r2SCAN + T-matrix and Boltzmann transport run on 3C-carborundum (#216), Cl substitutional on C (Cl_C), charge +1, no free-carrier scattering, 1e20 defects/cm³ (remark: this method missed its lab check on dopants that give free carriers; the defect's scattering is probably a little low; may not be converged in the phonon mesh) finished: lattice thermal conductivity at 200 K = 355 W/(m K), lattice thermal conductivity at 400 K = 182 W/(m K), lattice thermal conductivity at 600 K = 128 W/(m K)